Relaxed structures from a DFT study of the etch step *Al + *OH + HCl(g) → *Al-Cl + H2O(g) (HCl turning OH into H2O) on AlN(0001), with OH on three in four of the top Al atoms and H2O on the rest

They can include metastable forms, forms that only their symmetry keeps from distorting, and reference structures, such as a clean host or a free molecule. Many lattices were held, and may come from another functional. Learned potentials proposed many of the starting structures, and made any amorphous part.

A slab (48 Al, 1 Cl, 25 H, 48 N and 12 O atoms), relaxed in r2SCAN+rVV10 with the first 57 atoms held:
134
Lattice="10.7517 0 0 -5.3759 9.3113 0 0 0 27.5" pbc="T T F"
H 1.787 0.009 6
H -0.886 1.552 6
H 1.787 3.095 6.001
H 7.163 3.113 6
H 4.49 4.656 6.001
H 1.787 6.216 6.001
H 7.163 6.198 6.001
H -0.886 7.76 6.001
H 1.787 9.302 6.001
N 7.169 0.002 7.023
N 4.48 1.552 7.023
N 9.854 1.552 7.022
N 1.793 3.105 7.023
N 7.169 3.102 7.023
N -0.896 4.656 7.023
N 4.478 4.656 7.023
N -3.583 6.209 7.023
N 1.793 6.206 7.023
N -0.898 7.76 7.023
N 4.48 7.759 7.023
N -3.583 9.31 7.023
Al 3.62 0.064 7.588
Al 0.896 1.552 7.617
Al 6.199 1.552 7.587
Al 3.621 3.04 7.587
Al -1.755 3.167 7.588
Al 0.823 4.656 7.587
Al 6.272 4.655 7.617
Al -1.755 6.144 7.587
Al 3.62 6.271 7.587
Al 0.896 7.76 7.617
Al 6.199 7.759 7.587
Al 3.621 9.248 7.588
N 3.584 0 9.482
N 8.96 0 9.482
N 0.896 1.552 9.482
N 6.272 1.552 9.482
N -1.792 3.104 9.482
N 3.584 3.104 9.482
N 0.896 4.656 9.482
N 6.272 4.656 9.482
N -1.792 6.207 9.482
N 3.584 6.207 9.482
N -4.48 7.759 9.482
N 0.896 7.759 9.482
Al 1.792 0 10.071
Al 7.168 0 10.071
Al -0.896 1.552 10.071
Al 4.48 1.552 10.071
Al 1.792 3.104 10.071
Al 7.168 3.104 10.071
Al -0.896 4.656 10.071
Al 4.48 4.656 10.071
Al -3.584 6.207 10.071
Al 1.792 6.207 10.071
Al -0.896 7.759 10.071
Al 4.48 7.759 10.071
N -0.89 4.648 11.947
N -3.579 6.202 11.942
N -0.903 7.765 11.948
N 1.792 9.308 11.95
N 1.776 0.016 11.951
N 4.486 1.548 11.951
N -0.891 1.555 11.955
N 1.797 3.101 11.962
N 7.168 3.107 11.951
N 4.484 4.656 11.953
N 1.786 6.214 11.951
N 4.484 7.749 11.95
Al 3.592 9.307 12.543
Al 3.566 0.008 12.56
Al 0.888 1.563 12.599
Al 6.277 1.556 12.567
Al -1.793 3.105 12.582
Al 3.598 3.098 12.566
Al 0.896 4.658 12.571
Al 6.278 4.658 12.575
Al -1.786 6.196 12.553
Al 3.577 6.202 12.565
Al -4.468 7.755 12.553
Al 0.885 7.762 12.56
N 3.536 0.005 14.434
N 3.622 3.091 14.447
N 0.913 4.661 14.45
N 6.283 4.667 14.447
N -1.769 6.192 14.42
N -4.463 7.748 14.423
N 0.861 7.772 14.441
N 3.593 9.28 14.416
N 6.291 1.543 14.451
N 0.877 1.59 14.511
N 8.955 3.103 14.461
N 3.567 6.203 14.455
Al 1.832 3.131 15.022
Al 4.502 4.66 15.048
Al 4.501 7.737 14.972
Al -0.936 7.759 14.985
Al 1.796 9.297 14.987
Al 1.75 0.003 15.088
Al 4.492 1.516 15.063
Al 9.809 1.539 15.092
Al 7.166 3.114 15.09
Al -0.885 4.648 15.089
Al -3.553 6.204 15.06
Al 1.771 6.221 15.076
O 4.486 1.147 16.779
O 9.388 1.306 16.778
O 6.928 3.203 16.822
O 2.157 3.304 16.795
O 4.456 4.713 16.816
O -0.862 4.8 16.81
O -3.376 6.343 16.807
O 1.805 6.487 16.814
O 4.698 7.614 16.809
O -1.19 7.843 16.807
O -3.959 9.143 16.805
O 1.984 9.074 16.798
H -2.052 7.356 17.041
H 1.964 8.08 17.037
H 5.563 8.112 17.05
H 8.221 0.245 17.059
H 2.994 3.788 17.056
H 4.707 6.685 17.139
H -1.204 8.812 17.077
H 5.242 4.29 17.205
H -3.002 5.541 17.202
H 5.139 1.592 17.332
H 1.068 6.104 17.31
H 1.401 0.565 17.435
H 7.608 2.803 17.375
H -0.848 1.683 17.529
H -0.586 4.142 17.467
H 1.541 3.084 17.611
Cl 0.39 2.57 18.859

A slab (48 Al, 1 Cl, 25 H, 48 N and 12 O atoms), relaxed in r2SCAN+rVV10 with the first 57 atoms held:
134
Lattice="10.7517 0 0 -5.3759 9.3113 0 0 0 27.5" pbc="T T F"
H 1.787 0.009 6
H -0.886 1.552 6
H 1.787 3.095 6.001
H 7.163 3.113 6
H 4.49 4.656 6.001
H 1.787 6.216 6.001
H 7.163 6.198 6.001
H -0.886 7.76 6.001
H 1.787 9.302 6.001
N 7.169 0.002 7.023
N 4.48 1.552 7.023
N 9.854 1.552 7.022
N 1.793 3.105 7.023
N 7.169 3.102 7.023
N -0.896 4.656 7.023
N 4.478 4.656 7.023
N -3.583 6.209 7.023
N 1.793 6.206 7.023
N -0.898 7.76 7.023
N 4.48 7.759 7.023
N -3.583 9.31 7.023
Al 3.62 0.064 7.588
Al 0.896 1.552 7.617
Al 6.199 1.552 7.587
Al 3.621 3.04 7.587
Al -1.755 3.167 7.588
Al 0.823 4.656 7.587
Al 6.272 4.655 7.617
Al -1.755 6.144 7.587
Al 3.62 6.271 7.587
Al 0.896 7.76 7.617
Al 6.199 7.759 7.587
Al 3.621 9.248 7.588
N 3.584 0 9.482
N 8.96 0 9.482
N 0.896 1.552 9.482
N 6.272 1.552 9.482
N -1.792 3.104 9.482
N 3.584 3.104 9.482
N 0.896 4.656 9.482
N 6.272 4.656 9.482
N -1.792 6.207 9.482
N 3.584 6.207 9.482
N -4.48 7.759 9.482
N 0.896 7.759 9.482
Al 1.792 0 10.071
Al 7.168 0 10.071
Al -0.896 1.552 10.071
Al 4.48 1.552 10.071
Al 1.792 3.104 10.071
Al 7.168 3.104 10.071
Al -0.896 4.656 10.071
Al 4.48 4.656 10.071
Al -3.584 6.207 10.071
Al 1.792 6.207 10.071
Al -0.896 7.759 10.071
Al 4.48 7.759 10.071
N 4.493 1.539 11.949
N 4.475 4.655 11.947
N 1.782 6.213 11.95
N 7.161 6.202 11.94
N -0.898 7.748 11.945
N 4.477 7.75 11.949
N 1.792 9.308 11.944
N 1.794 0.013 11.951
N -0.895 1.566 11.963
N 1.79 3.099 11.953
N 7.182 3.115 11.956
N -0.892 4.658 11.962
Al 8.964 0 12.531
Al 6.288 1.56 12.549
Al 3.592 3.089 12.534
Al -4.473 7.763 12.531
Al 0.893 1.555 12.575
Al -1.78 3.128 12.617
Al 0.898 4.663 12.581
Al 6.265 4.655 12.558
Al -1.8 6.204 12.578
Al 3.561 6.201 12.577
Al 0.884 7.759 12.579
Al -1.78 9.291 12.579
N 6.316 1.568 14.43
N 3.605 3.067 14.407
N 6.24 4.65 14.431
N -1.857 6.192 14.445
N -4.477 7.777 14.4
N 0.886 7.806 14.441
N 3.598 9.298 14.405
N 0.889 1.564 14.479
N -1.767 3.141 14.537
N 0.936 4.636 14.456
N 3.555 6.199 14.464
N -1.775 9.279 14.45
Al 4.487 7.743 14.947
Al 1.807 0 15.028
Al 7.181 0.003 14.952
Al 4.513 1.52 15.004
Al 1.828 3.103 14.959
Al 4.455 4.644 15.01
Al 7.126 6.208 14.998
Al 9.84 1.533 15.066
Al 7.165 3.133 15.073
Al -0.827 4.747 15.196
Al 1.696 6.249 15.215
Al -0.878 7.672 15.199
O -0.081 6.206 16.186
O 9.638 1.081 16.79
O 4.626 1.441 16.771
O 2.119 3.237 16.795
O 6.898 3.197 16.826
O 4.261 4.529 16.795
O 6.908 6.356 16.755
O 4.799 7.764 16.794
O 1.969 9.133 16.789
O -3.596 9.298 16.801
O 2.231 6.627 16.907
H 8.183 0.313 17.042
H 3.043 3.751 16.964
H 5.675 7.228 16.96
H 2.097 8.106 16.998
O -1.208 8.294 16.983
H -0.892 9.275 17.047
H 5.435 1.855 17.116
H -0.01 6.249 17.144
H -2.195 8.456 17.102
H 4.944 8.7 17.076
H 1.96 0.836 17.221
H 5.019 4.092 17.214
H 3.131 6.392 17.161
H 1.389 3.619 17.321
H 6.961 5.54 17.265
H -0.912 1.792 17.417
H 7.678 3.158 17.392
Cl -0.828 3.93 17.514

A slab (48 Al, 1 Cl, 23 H, 48 N and 11 O atoms), relaxed in r2SCAN+rVV10 with the first 57 atoms held:
131
Lattice="10.7517 0 0 -5.3759 9.3113 0 0 0 27.5" pbc="T T F"
H 1.787 0.009 6
H -0.886 1.552 6
H 1.787 3.095 6.001
H 7.163 3.113 6
H 4.49 4.656 6.001
H 1.787 6.216 6.001
H 7.163 6.198 6.001
H -0.886 7.76 6.001
H 1.787 9.302 6.001
N 7.169 0.002 7.023
N 4.48 1.552 7.023
N 9.854 1.552 7.022
N 1.793 3.105 7.023
N 7.169 3.102 7.023
N -0.896 4.656 7.023
N 4.478 4.656 7.023
N -3.583 6.209 7.023
N 1.793 6.206 7.023
N -0.898 7.76 7.023
N 4.48 7.759 7.023
N -3.583 9.31 7.023
Al 3.62 0.064 7.588
Al 0.896 1.552 7.617
Al 6.199 1.552 7.587
Al 3.621 3.04 7.587
Al -1.755 3.167 7.588
Al 0.823 4.656 7.587
Al 6.272 4.655 7.617
Al -1.755 6.144 7.587
Al 3.62 6.271 7.587
Al 0.896 7.76 7.617
Al 6.199 7.759 7.587
Al 3.621 9.248 7.588
N 3.584 0 9.482
N 8.96 0 9.482
N 0.896 1.552 9.482
N 6.272 1.552 9.482
N -1.792 3.104 9.482
N 3.584 3.104 9.482
N 0.896 4.656 9.482
N 6.272 4.656 9.482
N -1.792 6.207 9.482
N 3.584 6.207 9.482
N -4.48 7.759 9.482
N 0.896 7.759 9.482
Al 1.792 0 10.071
Al 7.168 0 10.071
Al -0.896 1.552 10.071
Al 4.48 1.552 10.071
Al 1.792 3.104 10.071
Al 7.168 3.104 10.071
Al -0.896 4.656 10.071
Al 4.48 4.656 10.071
Al -3.584 6.207 10.071
Al 1.792 6.207 10.071
Al -0.896 7.759 10.071
Al 4.48 7.759 10.071
N 1.78 0.012 11.944
N -0.894 1.554 11.95
N 7.166 3.106 11.946
N -3.578 6.199 11.937
N -0.897 7.766 11.949
N 4.482 7.753 11.946
N 4.48 1.557 11.956
N 1.798 3.105 11.968
N -0.887 4.647 11.951
N 4.482 4.651 11.954
N 1.783 6.212 11.956
N 1.791 9.307 11.954
Al -1.786 6.198 12.548
Al -4.468 7.752 12.541
Al 3.592 9.309 12.546
Al 3.569 0.01 12.553
Al 0.89 1.56 12.584
Al 6.274 1.557 12.564
Al 3.592 3.104 12.596
Al 8.955 3.104 12.573
Al 0.896 4.656 12.588
Al 6.277 4.656 12.572
Al 3.58 6.201 12.556
Al 0.889 7.761 12.571
N 3.544 0.007 14.423
N 6.282 1.543 14.442
N 8.945 3.1 14.448
N 6.285 4.663 14.438
N -1.767 6.196 14.414
N 3.574 6.209 14.431
N -4.464 7.74 14.407
N 3.595 9.289 14.425
N 0.878 1.572 14.469
N 3.607 3.103 14.508
N 0.905 4.664 14.487
N 0.871 7.775 14.465
Al 7.177 0.003 15
Al 4.503 7.742 14.968
Al -0.934 7.764 14.982
Al 4.489 1.513 15.074
Al 9.826 1.548 15.072
Al 1.798 3.106 15.078
Al 7.155 3.105 15.078
Al -0.906 4.64 15.074
Al 4.506 4.686 15.075
Al -3.557 6.204 15.054
Al 1.794 6.228 15.073
Al -3.622 9.305 15.052
O 4.565 1.113 16.782
O 9.513 1.332 16.79
O 6.889 3.072 16.809
O -1.105 4.542 16.815
O 4.572 5.045 16.803
O -3.326 6.342 16.799
O 1.839 6.522 16.81
O 4.72 7.628 16.796
O -1.164 7.865 16.805
O -3.883 9.132 16.78
O 2.012 9.127 16.821
H 4.788 6.635 17.019
H -2.067 7.46 17.024
H 5.571 8.129 17.034
H 8.227 0.317 17.083
H -2.758 5.619 17.118
H 2.04 8.141 17.059
H -1.115 8.85 17.053
H 1.512 0.628 17.308
H 5.251 1.564 17.291
Cl 1.775 3.087 17.255
H 5.253 4.532 17.264
H 2.386 5.925 17.336
H -1.029 2.083 17.357
H 7.632 3.314 17.369
H -0.378 4.843 17.37

A slab (48 Al, 1 Cl, 25 H, 48 N and 12 O atoms), relaxed in r2SCAN+rVV10 with the first 57 atoms held:
134
Lattice="10.7517 0 0 -5.3759 9.3113 0 0 0 27.5" pbc="T T F"
H 1.787 0.009 6
H -0.886 1.552 6
H 1.787 3.095 6.001
H 7.163 3.113 6
H 4.49 4.656 6.001
H 1.787 6.216 6.001
H 7.163 6.198 6.001
H -0.886 7.76 6.001
H 1.787 9.302 6.001
N 7.169 0.002 7.023
N 4.48 1.552 7.023
N 9.854 1.552 7.022
N 1.793 3.105 7.023
N 7.169 3.102 7.023
N -0.896 4.656 7.023
N 4.478 4.656 7.023
N -3.583 6.209 7.023
N 1.793 6.206 7.023
N -0.898 7.76 7.023
N 4.48 7.759 7.023
N -3.583 9.31 7.023
Al 3.62 0.064 7.588
Al 0.896 1.552 7.617
Al 6.199 1.552 7.587
Al 3.621 3.04 7.587
Al -1.755 3.167 7.588
Al 0.823 4.656 7.587
Al 6.272 4.655 7.617
Al -1.755 6.144 7.587
Al 3.62 6.271 7.587
Al 0.896 7.76 7.617
Al 6.199 7.759 7.587
Al 3.621 9.248 7.588
N 3.584 0 9.482
N 8.96 0 9.482
N 0.896 1.552 9.482
N 6.272 1.552 9.482
N -1.792 3.104 9.482
N 3.584 3.104 9.482
N 0.896 4.656 9.482
N 6.272 4.656 9.482
N -1.792 6.207 9.482
N 3.584 6.207 9.482
N -4.48 7.759 9.482
N 0.896 7.759 9.482
Al 1.792 0 10.071
Al 7.168 0 10.071
Al -0.896 1.552 10.071
Al 4.48 1.552 10.071
Al 1.792 3.104 10.071
Al 7.168 3.104 10.071
Al -0.896 4.656 10.071
Al 4.48 4.656 10.071
Al -3.584 6.207 10.071
Al 1.792 6.207 10.071
Al -0.896 7.759 10.071
Al 4.48 7.759 10.071
N 1.783 0.007 11.948
N 4.488 1.549 11.944
N 1.794 3.097 11.949
N 4.484 4.656 11.947
N 7.168 6.205 11.948
N 4.484 7.753 11.95
N 9.847 1.554 11.957
N 7.168 3.114 11.953
N -0.893 4.649 11.957
N 1.789 6.215 11.954
N -0.894 7.762 11.952
N 1.792 9.306 11.952
Al 3.577 0.008 12.553
Al 0.885 1.552 12.561
Al 6.28 1.557 12.566
Al 3.597 3.1 12.552
Al 8.95 3.105 12.583
Al 0.905 4.655 12.554
Al 6.268 4.66 12.584
Al -1.793 6.205 12.551
Al 3.586 6.204 12.574
Al -4.478 7.757 12.572
Al 0.894 7.764 12.578
Al 3.586 9.297 12.566
N 3.565 0.008 14.426
N 0.865 1.564 14.444
N 6.291 1.561 14.435
N 3.597 3.083 14.424
N 0.917 4.642 14.436
N -1.776 6.2 14.427
N 3.575 6.195 14.449
N -4.463 7.758 14.447
N 3.593 9.287 14.439
N 8.953 3.112 14.495
N 6.263 4.671 14.458
N 0.879 7.768 14.473
Al 4.502 1.532 15.047
Al 9.832 1.53 15.025
Al 1.815 3.087 14.976
Al -0.875 4.66 15.012
Al -0.922 7.769 14.997
Al 1.775 0.006 15.053
Al 7.177 0.009 15.057
Al 7.141 3.119 15.11
Al 4.468 4.646 15.082
Al -3.578 6.207 15.064
Al 1.799 6.209 15.06
Al 4.491 7.732 15.087
O 7.401 0.041 16.8
O 1.772 0.242 16.805
O 4.556 1.252 16.78
O 9.622 1.32 16.82
O 1.938 2.807 16.798
O 6.923 3.273 16.833
O 4.353 4.529 16.825
O -0.606 4.788 16.791
O 1.578 6.006 16.788
O -3.342 6.338 16.811
O 4.527 7.743 16.814
O -1.252 7.775 16.812
H 8.803 0.72 16.999
H 1.919 1.788 17.009
H 0.277 5.274 17.021
H -2.096 7.192 17.011
H 2.73 3.245 17.185
H 5.174 4.188 17.215
H -1.38 8.689 17.154
H 6.677 0.388 17.331
H 5.099 1.888 17.263
H 7.361 5.527 17.334
H 4.668 6.901 17.26
H -4.345 9.125 17.263
H 1.955 6.644 17.403
H 7.569 3.103 17.544
H -1.135 2.007 17.572
H -0.978 4.276 17.601
Cl -1.58 3.214 18.965

A slab (48 Al, 1 Cl, 25 H, 48 N and 12 O atoms), relaxed in r2SCAN+rVV10 with the first 57 atoms held:
134
Lattice="10.7517 0 0 -5.3759 9.3113 0 0 0 27.5" pbc="T T F"
H 1.787 0.009 6
H -0.886 1.552 6
H 1.787 3.095 6.001
H 7.163 3.113 6
H 4.49 4.656 6.001
H 1.787 6.216 6.001
H 7.163 6.198 6.001
H -0.886 7.76 6.001
H 1.787 9.302 6.001
N 7.169 0.002 7.023
N 4.48 1.552 7.023
N 9.854 1.552 7.022
N 1.793 3.105 7.023
N 7.169 3.102 7.023
N -0.896 4.656 7.023
N 4.478 4.656 7.023
N -3.583 6.209 7.023
N 1.793 6.206 7.023
N -0.898 7.76 7.023
N 4.48 7.759 7.023
N -3.583 9.31 7.023
Al 3.62 0.064 7.588
Al 0.896 1.552 7.617
Al 6.199 1.552 7.587
Al 3.621 3.04 7.587
Al -1.755 3.167 7.588
Al 0.823 4.656 7.587
Al 6.272 4.655 7.617
Al -1.755 6.144 7.587
Al 3.62 6.271 7.587
Al 0.896 7.76 7.617
Al 6.199 7.759 7.587
Al 3.621 9.248 7.588
N 3.584 0 9.482
N 8.96 0 9.482
N 0.896 1.552 9.482
N 6.272 1.552 9.482
N -1.792 3.104 9.482
N 3.584 3.104 9.482
N 0.896 4.656 9.482
N 6.272 4.656 9.482
N -1.792 6.207 9.482
N 3.584 6.207 9.482
N -4.48 7.759 9.482
N 0.896 7.759 9.482
Al 1.792 0 10.071
Al 7.168 0 10.071
Al -0.896 1.552 10.071
Al 4.48 1.552 10.071
Al 1.792 3.104 10.071
Al 7.168 3.104 10.071
Al -0.896 4.656 10.071
Al 4.48 4.656 10.071
Al -3.584 6.207 10.071
Al 1.792 6.207 10.071
Al -0.896 7.759 10.071
Al 4.48 7.759 10.071
N 1.792 0.004 11.948
N 4.486 1.537 11.942
N 1.788 3.101 11.949
N 4.479 4.66 11.945
N 7.167 6.201 11.945
N -0.894 7.75 11.949
N 4.476 7.748 11.949
N 1.795 9.308 11.94
N -0.902 1.564 11.965
N 7.177 3.121 11.955
N -0.887 4.661 11.965
N 1.778 6.212 11.954
Al 0.895 1.55 12.548
Al 6.284 1.558 12.533
Al 3.594 3.095 12.522
Al -4.477 7.754 12.543
Al 3.585 9.3 12.54
Al -1.788 3.136 12.603
Al 0.901 4.661 12.591
Al 6.264 4.662 12.575
Al -1.795 6.207 12.586
Al 3.559 6.201 12.583
Al 0.888 7.765 12.584
Al -1.784 9.29 12.576
N 0.884 1.549 14.44
N 6.296 1.569 14.397
N 3.6 3.071 14.383
N -4.474 7.763 14.411
N 3.603 9.295 14.421
N -1.777 3.151 14.524
N 0.943 4.624 14.484
N 6.242 4.664 14.459
N -1.831 6.201 14.459
N 3.537 6.197 14.462
N 0.899 7.821 14.451
N -1.785 9.276 14.453
Al 1.829 3.074 14.946
Al 7.184 0.034 14.989
Al 4.502 1.525 14.977
Al 9.845 1.547 14.96
Al 4.441 4.639 15.034
Al 7.148 6.214 15.045
Al 4.501 7.731 15.007
Al -3.579 9.299 15.019
Al 7.14 3.116 15.066
Al -0.832 4.758 15.203
Al 1.715 6.264 15.203
Al -0.866 7.683 15.195
O 0.02 6.213 16.213
O 4.575 1.428 16.75
O 7.374 0.088 16.783
O 1.814 0.16 16.795
O 9.686 1.296 16.797
O 2.051 2.936 16.792
O 6.845 2.928 16.806
O 4.154 4.458 16.777
O 7.061 6.367 16.796
O 4.654 7.672 16.78
O 2.349 6.766 16.934
H 8.84 0.746 16.963
H 2.922 3.426 17.015
H 3.364 6.957 17.021
O -1.229 8.289 16.984
H 2.116 1.982 17.06
H 5.249 2.034 17.107
H 5.447 7.169 17.06
H -2.208 8.44 17.109
H -0.926 9.275 17.054
H 6.861 0.811 17.171
H -0.019 6.209 17.174
H 1.975 7.647 17.176
H -4.388 9.195 17.214
H -1.142 2.153 17.288
H 4.935 4.361 17.33
H 7.45 3.397 17.393
H -3.128 5.839 17.371
Cl -1.214 4.14 17.52

A slab (48 Al, 1 Cl, 23 H, 48 N and 11 O atoms), relaxed in r2SCAN+rVV10 with the first 57 atoms held:
131
Lattice="10.7517 0 0 -5.3759 9.3113 0 0 0 27.5" pbc="T T F"
H 1.787 0.009 6
H -0.886 1.552 6
H 1.787 3.095 6.001
H 7.163 3.113 6
H 4.49 4.656 6.001
H 1.787 6.216 6.001
H 7.163 6.198 6.001
H -0.886 7.76 6.001
H 1.787 9.302 6.001
N 7.169 0.002 7.023
N 4.48 1.552 7.023
N 9.854 1.552 7.022
N 1.793 3.105 7.023
N 7.169 3.102 7.023
N -0.896 4.656 7.023
N 4.478 4.656 7.023
N -3.583 6.209 7.023
N 1.793 6.206 7.023
N -0.898 7.76 7.023
N 4.48 7.759 7.023
N -3.583 9.31 7.023
Al 3.62 0.064 7.588
Al 0.896 1.552 7.617
Al 6.199 1.552 7.587
Al 3.621 3.04 7.587
Al -1.755 3.167 7.588
Al 0.823 4.656 7.587
Al 6.272 4.655 7.617
Al -1.755 6.144 7.587
Al 3.62 6.271 7.587
Al 0.896 7.76 7.617
Al 6.199 7.759 7.587
Al 3.621 9.248 7.588
N 3.584 0 9.482
N 8.96 0 9.482
N 0.896 1.552 9.482
N 6.272 1.552 9.482
N -1.792 3.104 9.482
N 3.584 3.104 9.482
N 0.896 4.656 9.482
N 6.272 4.656 9.482
N -1.792 6.207 9.482
N 3.584 6.207 9.482
N -4.48 7.759 9.482
N 0.896 7.759 9.482
Al 1.792 0 10.071
Al 7.168 0 10.071
Al -0.896 1.552 10.071
Al 4.48 1.552 10.071
Al 1.792 3.104 10.071
Al 7.168 3.104 10.071
Al -0.896 4.656 10.071
Al 4.48 4.656 10.071
Al -3.584 6.207 10.071
Al 1.792 6.207 10.071
Al -0.896 7.759 10.071
Al 4.48 7.759 10.071
N 1.781 0.008 11.942
N 4.491 1.547 11.939
N 4.488 4.655 11.944
N 7.166 6.206 11.95
N -0.895 7.759 11.947
N 9.847 1.552 11.956
N 1.789 3.105 11.955
N 7.167 3.114 11.952
N -0.889 4.653 11.96
N 1.787 6.209 11.959
N 4.482 7.758 11.953
N 1.795 9.303 11.955
Al 3.575 0.006 12.54
Al 3.596 3.097 12.539
Al 0.885 1.553 12.561
Al 6.283 1.554 12.563
Al 8.954 3.109 12.582
Al 0.897 4.657 12.583
Al 6.273 4.661 12.586
Al -1.795 6.204 12.561
Al 3.59 6.202 12.559
Al -4.478 7.761 12.571
Al 0.89 7.761 12.57
Al 3.587 9.303 12.578
N 3.564 0.007 14.404
N 6.297 1.548 14.433
N 0.873 1.567 14.44
N 3.602 3.077 14.403
N -1.787 6.21 14.431
N 3.587 6.19 14.429
N -4.468 7.773 14.446
N 8.953 3.114 14.469
N 0.919 4.654 14.501
N 6.268 4.673 14.469
N 0.874 7.756 14.461
N 3.594 9.297 14.471
Al 4.503 1.526 15.026
Al 9.84 1.558 15.04
Al 1.823 3.081 14.983
Al 1.812 6.224 15.027
Al -0.928 7.769 14.988
Al 1.787 0.014 15.052
Al 7.17 -0.001 15.064
Al 7.152 3.115 15.095
Al 4.475 4.633 15.055
Al -0.905 4.673 15.098
Al -3.575 6.228 15.077
Al 4.504 7.733 15.079
O 1.871 0.26 16.795
O 4.556 1.236 16.764
O 2.066 2.907 16.805
O 6.911 3.126 16.827
O 4.228 4.444 16.792
O -1.002 4.895 16.811
O -3.481 6.44 16.82
O 2.04 6.532 16.83
O 4.539 7.566 16.82
O -1.068 7.978 16.813
O 1.78 9.033 16.81
H 2.077 1.918 17.036
H 2.942 3.352 17.045
H 1.828 7.548 16.984
H -1.025 8.991 17.008
H 3.008 6.511 17.06
H -1.929 7.609 17.126
H 5.352 1.602 17.178
Cl 9.782 1.616 17.238
H 5.335 7.136 17.171
H 7.881 0.113 17.316
H 5.029 4.213 17.283
H -3.002 5.715 17.251
H -4.276 9.296 17.303
H 7.672 2.936 17.384
H -0.548 4.305 17.418
